We ran PET-OMat-S (machine-learned potential) on CoFeCrSi (F-43m) and found that its V/N is 11 Å3/atom.
When Be4CdS2Se3 (Imm2) (-3% uniaxial strain along [010]) is calculated with DFT-PBEsol (remark: without LO-TO splitting), the highest optical phonon frequency at Γ is 613 cm-1.
When BaCaZnTe3 (Cmcm) (+2.25% shear strain between [001] and [100]) is calculated with DD-PBE0, the calculated bandgap energy is 2.2 eV.
When Al5In2As4Sb3 (R3m) is calculated with optB86b-vdW (remark: doubtful: it includes the strain energy of another functional's geometry), the E_form is -0.2 eV atom⁻¹.
We ran r2SCAN+D3(BJ) on Sr2H4SeS3 (Cm) and found that its lattice parameter along the a axis is 14.32 Å, its lattice parameter b is 4.672 Å, its lattice constant c is 8.089 Å, its D_calc is 2.635 g/cm^3, its mean nearest-neighbour distance is 1.695 Å and its lattice angle β of the conventional cell is 124.4 deg.
We ran DFT-PBEsol on GaCuGe (F-43m) and found that its density of states within about 0.2 eV of the Fermi energy is 0.332 states/eV per atom, its mean Fermi velocity ⟨vF⟩ is 11.08 10⁵ m/s, its Hill-averaged shear modulus GH is 25.44 GPa, its Hill-averaged Young's modulus is 69.97 GPa, its elastic stiffness coefficient c11 is 119.0 GPa and its elastic stiffness coefficient c12 is 80.65 GPa.
When BeCd4SeTe4 (Imm2) is calculated with hybrid DFT (HSE06), the calculated smallest direct gap is 1.624 eV.
When GeSi3 (P-6m2) (-3% biaxial strain in the (0001) plane) is calculated with Tersoff (force field), the energy difference ΔE with respect to the unstrained lattice is 25.09 meV per atom and the mean biaxial stress (tension positive) is -6.697 GPa.
When InHf8 (I4/mmm) is calculated with hybrid DFT (HSE06), the E_form is 0.0 eV atom⁻¹.
We ran DFT (r2SCAN) on PbSi2CGe2 (Imm2) (remark: without LO-TO splitting) and found that its highest optical phonon frequency at Γ is 924 cm-1.
We ran MACE-MPA-0 (machine-learned potential) on AlPt2Mg (P4/mmm) and found that its V/N is 15 Å3/atom.
We ran DFT (LDA) on Al5Ni4Co (P4/mmm) and found that its E_form is -0.7 eV atom⁻¹.
When NbTaBi2O8 (C2) is calculated with DFT (r2SCAN), the E_form is -2.3 eV atom⁻¹.
When ScYTe (P4/nmm) is calculated with DFT-PBEsol, the frequency of the lowest Γ-point optical mode (negative values denote imaginary frequencies) is 84.64 cm-1, the phonon resistivity ρph perpendicular to c at T = 300 K is 33.77 uOhm cm, the phonon-limited electrical resistivity ρc at 300 K is 60.01 uOhm cm, the electron-phonon coupling parameter is 0.348 and the electron MFP at 300 K is 4.388 nm.
When Zn4Cs2Rb2As3P (Cm) is calculated with DFT (r2SCAN), the hole conductivity effective mass (directional harmonic mean) is 0.154 m_0, the largest normal-mode wavenumber at the simulation cell's Brillouin-zone center is 305.7 cm-1 and the alloy formation enthalpy from the P-3m1 parent compounds RbCsZn2P2 and RbCsZn2As2 is 2.706 meV per atom.
When Nb5Ni (Cmmm) (-2% biaxial strain in the (001) plane) is calculated with DFT (r2SCAN), the frequency of the lowest Γ-point optical mode (negative values denote imaginary frequencies) is 92.24 cm-1.
We ran MACE-MPA-0+D3(BJ) (machine-learned potential) on InLa2SbTe6 (Cm) and found that its frequency of the lowest Γ-point optical mode (negative values denote imaginary frequencies) is 14.90 cm-1.
We ran DFT-PBEsol on Al3InPSb3 (R3m) (on the lattice of GaAl3PSb3) and found that its frequency of the lowest Γ-point optical mode (negative values denote imaginary frequencies) is 36.12 cm-1.
We ran DFT (r2SCAN) on Pb3SnSe4 (R-3m) (-3% biaxial strain in the (0001) plane, other dimensions held) and found that its mean nearest-neighbour distance is 2.999 Å, its shortest Sn–neighbor distance in the first coordination shell is 2.959 Å and its longest Sn–neighbour distance in the first coordination sphere is 2.959 Å.
We ran DFT (r2SCAN) on Hg4Mg2Se5Te (P3m1) (remark: without LO-TO splitting) and found that its highest optical phonon frequency at Γ is 284 cm-1.
We ran DFT (r2SCAN) on PtIrMoTa (Pmmm) and found that its electrical resistivity at 300 K is 9 uOhm cm.
We ran DFT-PBEsol on B7N4P3 (I-4m2) and found that its frequency of the lowest Γ-point optical mode (negative values denote imaginary frequencies) is 185.8 cm-1, its direction-averaged lattice contribution to the thermal conductivity at 300 K is 114.5 W/m·K, its in-plane (⊥ c) lattice thermal conductivity at 300 K is 139.6 W/m·K and its orientation-averaged phonon thermal conductivity at 300 K for isotopically pure material is 124.0 W/m·K.
When CaSiTeO6 (P-6c2) (+4.5% uniaxial strain along [0001]) is calculated with SevenNet-0 (machine-learned potential), the V/N is 13 Å3/atom.
We ran DFT (LDA) on TiSiC2 (P-4m2) and found that its elastic stiffness coefficient c13 is 146.4 GPa, its elastic stiffness coefficient c33 is 312.2 GPa, its elastic stiffness coefficient c44 is 48.08 GPa, its νH is 0.366, its polycrystalline longitudinal sound velocity is 8.722 km/s and its transverse elastic wave velocity in the polycrystal is 4.007 km/s.